Computed values

## V2RuSi [Ama2]
r²SCAN results
bulk modulus: 246 GPa

## TlSr2Sm2Ni2O9 [Fmm2]
r²SCAN results
remark: 4f moments left out
net magnetic moment: 0.00 μB per atom

## tetragonal Mo3Si4 (112) surface [I4/mmm, No. 139]
r²SCAN results
surface energy: 2.42 J/m²

## BiSbAs2 [R3m]
r²SCAN+rVV10 results
bulk modulus: 45 GPa